DFT results

According to r2SCAN meta-GGA, monoclinic Y$_{2}$SrBaS$_{5}$ [P2$_{1}$/m, No. 11] has a calculated band gap of 1.85 eV.